Crystal	Space group	Case	Functional	Result
VTa4Si3	I4/mcm, tetragonal	-	r²SCAN	energy of formation -0.65 eV/atom
orthorhombic perovskite GaLaO3	-	-	r²SCAN	energy of formation -2.97 eV/atom
K2NiF4-type Ca2GeO4	I4/mmm	-	r2SCAN+rVV10	bulk modulus 160 GPa
CaAlCrO4	Pnma	(101) surface	r²SCAN	ionization energy 5.69 eV
Cu12Ni4Tb7CsSi14Sb2	P4/mmm, tetragonal	-	r²SCAN	flatness of the equilibrium shape 5.29; share of the equilibrium shape on its main form of face 74 %; mean surface energy of the equilibrium shape 0.60 J/m²; sphericity of the equilibrium shape 0.60
K3PtO4	Pnnm	-	r²SCAN	density 3.98 g/cm³; energy above competing phases 68 meV/atom; cohesive energy 3.62 eV/atom
Pa2NiO6	P321, trigonal	-	r2SCAN+U	density 8.46 g/cm³; energy above competing phases 23 meV/atom
Ti8Cs3O16	C2/m, monoclinic	-	r²SCAN	volume 15.0 Å³/atom
KBa5Po(BO3)3	I4/mcm	-	HSE	calculated least direct gap 1.86 eV; calculated band gap with spin-orbit coupling 1.72 eV; density 5.15 g/cm³; energy above competing phases 22 meV/atom
Pd2AsP2Se	P2_12_12, orthorhombic	(010) surface plane	r²SCAN	adsorption energy of whole H2S in r2SCAN -0.19 eV
SO3	P2_12_12_1, orthorhombic	(101) surface plane	r²SCAN	ionization energy 9.82 eV
In4CdSb4S	R3m, rhombohedral	-	r2SCAN+rVV10	volume 32.9 Å³/atom